the reaction CH3* → CH2* + H* on Al-terminated θ-CuAl2(001) precovered with 4.1 CH3 per nm², 1.46 nm² cell | r²SCAN+rVV10//rev-vdW-DF2 (remark: not checked against measurements; the surface itself rearranges) | ΔE of reaction with adsorbates at infinite separation -0.25 eV